Calculated properties

ordered TiSi$_{0.25}$Ge$_{0.75}$ in No. 8
functional: AM05
remark: doubtful: it includes the strain energy of another functional's geometry
enthalpy of mixing ΔH$_{mix}$ from the Cmcm end members TiSi and TiGe: 9.008 meV/atom

Ti2SiGe in Pm
functional: r2SCAN+SOC
remark: doubtful: it includes the strain energy of another functional's geometry
enthalpy of mixing ΔH$_{mix}$ from the Cmcm end members TiSi and TiGe: 12.72 meV/atom